First-principles data

Crystal, Space group, Case, Theory, Surface energy γ [J/m²]
Na2 Ni1 O3, "C2/m, No. 12", "(130) surface plane, no spin", r2SCAN meta-GGA, 1.0